α-Al2O3(0001) (hydroxylated, bridging OH: 15.3 nm⁻²), band of the O-H stretch of hydrogen-bonded OH bonded to two Al (the lower in wavenumber of 2 such; one mode per cell) at the reacting site after the step O-H* + MoCl5 → O-MoCl4* + HCl, 1.4 nm² cell by DFT-PBEsol (remark: the product may have lower forms) -> mean length of the stretching bonds 0.989 Å
InGaZnO4 in the amorphous state, In atom (bonded to 5 O; 2.93 Å from the defect) at an O vacancy (charge 0; the missing O was bonded to 1 In, 1 Ga and 2 Zn; nearest metals Zn at 1.5 Å, Ga at 2.0 Å, Zn at 2.3 Å, In at 2.9 Å and Ga at 3.3 Å) by DFT (r2SCAN) (remark: not checked against measurements; a learned potential made the glass; with the core hole its sign may differ) -> initial-state In 1s binding-energy shift (relative to its element's mean in the defect-free film) 0.08 eV, initial-state In 1s binding-energy shift (relative to the same atom without the defect) 0.42 eV
amorphous In-Ga-Zn-O (In:Ga:Zn = 4:2:3), O atom (neighbours Ga at 1.87 Å (which has 4 O), In at 2.13 Å (6 O), In at 2.16 Å (5 O)), defect-free, quenched sample 6 by LAK ΔSCF on r2SCAN geometries (remark: not checked against measurements; a learned potential made the glass) -> core-level O 1s binding-energy shift (relative to its element's mean in the defect-free film) 0.02 eV
amorphous Ga-Zn oxide (Ga:Zn = 1:2), O atom (bonded to 2 Ga and 1 Zn; to 2 Ga without the defect; 3.43 Å from the defect) at an O vacancy holding two H (charge 0; as two H on metals; the missing O was bonded to 2 Ga and 1 Zn; nearest metals Ga at 1.8 Å, Zn at 2.0 Å, Zn at 2.5 Å, Zn at 2.6 Å and Zn at 3.5 Å) by LAK on r2SCAN geometries (remark: such values missed their lab check; a learned potential made the glass; includes a lasting rearrangement of the glass) -> quadrupole coupling C_Q of ¹⁷O 4.66 MHz
amorphous In-Ga-Zn oxide (In:Ga:Zn = 2:1:2), O atom (bonded to 3 In; 2.99 Å from the defect) at interstitial H (charge -1; as H on metal; nearest metals Zn at 1.7 Å, In at 1.8 Å, In at 2.4 Å, In at 3.1 Å and Zn at 3.6 Å) by DFT (r2SCAN) (remark: such values missed their lab check; a learned potential made the glass; usually not the lowest form at this charge) -> quadrupole coupling C_Q of ¹⁷O 5.26 MHz, field-gradient asymmetry η 0.19
monoclinic hafnium(IV) oxide, Co substituting for Hf (Co_Hf), charge -2, spin 3/2, about C1 symmetry by DD-PBE0 on HSE06 geometries -> net spin on all the Co atoms 2.75 electrons, net spin on all the Hf atoms 0.02 electrons, net spin on all the O atoms 0.23 electrons
a 4-atom Ag cluster on Ru(0001), unreacted with the surface by r2SCAN+rVV10 (remark: this method missed its lab check; the program warned about an electronic state) -> energy of the heaped or upright form less the flat-lying form 0.95 eV
N-doped monoclinic HfO2 (P21/c) with N on 3.12% of anion sites and charge-compensating vacancies on 1.56% of O sites, clamped to the polar phase's (111) plane at +2% biaxial strain, in its own lowest orientation, Hf32O61N2 cell by DFT (r2SCAN) (remark: not checked against measurements) -> mean static permittivity (at fixed strain) 18.6, static permittivity normal to the film (at fixed strain, with its long axis at about 55° to the film's normal, its twofold axis at about 55° to the film's normal and the normal within its obtuse angle) 19.2, mean optical permittivity 4.74, lowest principal static permittivity (at fixed strain) 15.5, middle principal static permittivity (at fixed strain) 19.6, highest principal static permittivity (at fixed strain) 20.6
Te-doped rutile TiO2 (1 Te replacing Ti in 8 formula units), stress-free, space group C2/m, the ideal rutile cell's axes a ≤ b, single domain at 0 K and fixed strain by DFT (LDA) (remark: the same calculation in r2SCAN+rVV10 missed its lab check; functionals disagree over twofold along one direction; functionals disagree on whether it's polar; the gap is narrow, which makes responses unsure; undoped rutile TiO2 comes out much too soft) -> lowest principal static permittivity 110, middle principal static permittivity 253, highest principal static permittivity 429
osmium (P6_3/mmc), Zn_Os at the (0001) I2 stacking fault by PBEsol on r2SCAN geometries (remark: not checked against measurements; the reference site may not be converged) -> segregation energy (on the site nearest the fault plane, negative if bound) -0.539 eV
rhodium aluminide (Pm-3m), Rh-on-Al antisite defect (Rh_Al) by RPBE + dilute-defect thermodynamics (remark: not checked against measurements) -> effective (Arrhenius) formation energy at 300 °C (stoichiometric crystal) 2.29 eV, effective (Arrhenius) formation energy at 300 °C (0.2 at.% excess Al) 3.81 eV, effective (Arrhenius) formation energy at 300 °C (0.2 at.% excess Rh) 0.78 eV
oxidation of the Ga–N bond in the GaN cluster model GaCl2(H2O)-NH2 by H2O2 in aqueous solution, 3 further explicit waters, etchant at 1 mol/L, multistep oxidation by ωB97M-V/SMD//B3LYP-D4 (remark: this method missed its lab check; includes the metal's uptake of water; the metal may hold too few waters) -> Gibbs energy of the reactant complex relative to the separated reactants (25 °C) 18.1 kJ/mol, Gibbs energy of the first transition state relative to the separated reactants (Ga-O forms and 3 H transfers, 25 °C) 63.5 kJ/mol, Gibbs energy of the intermediate relative to the separated reactants (with the bond whole and a new group other than water on the metal, 25 °C) 25.1 kJ/mol, Gibbs energy of the product complex relative to the separated reactants (25 °C) -75.0 kJ/mol
wurtzite BeO (P63mc), B on Be's site, in its lowest form at each charge by hybrid DFT (HSE06) (remark: not checked against measurements) -> lowest principal value of the elastic dipole (positive if it expands the crystal) (charge -1, Fermi level at the valence band top) 1.3 eV, middle principal value of the elastic dipole (positive if it expands the crystal) (charge -1, Fermi level at the valence band top) 4.8 eV, highest principal value of the elastic dipole (positive if it expands the crystal) (charge -1, Fermi level at the valence band top) 17.2 eV
titanium(III) nitride, vacancy-mediated C diffusion on the N sublattice, path: the lowest for long-range travel by DFT (r2SCAN) (remark: a rival form or path lies close; not checked against measurements) -> lowest principal value of the saddle's elastic dipole less the ground state's orientation average (positive if it expands the crystal) -8.6 eV, middle principal value of the saddle's elastic dipole less the ground state's orientation average (positive if it expands the crystal) 5.8 eV, highest principal value of the saddle's elastic dipole less the ground state's orientation average (positive if it expands the crystal) 25.2 eV
isolated Co adatom on a 1T-SnS2 monolayer by r2SCAN+rVV10 (remark: this method missed its lab check on metal adatoms) -> adsorption energy from the free atom (negative if bound) -3.979 eV
tantalum diboride (P6/mmm), Al diffusing by the vacancy mechanism, on Ta's site, paired with a vacancy of Ta by RPBE on r2SCAN geometries (remark: not checked against measurements; activation energies built on it missed their lab check) -> migration barrier (within the (001) plane) 4.90 eV, upper bound on the migration barrier (in all three dimensions) 7.46 eV, top of the highest hop in which the guest moves (above the lowest guest-vacancy pair) 1.19 eV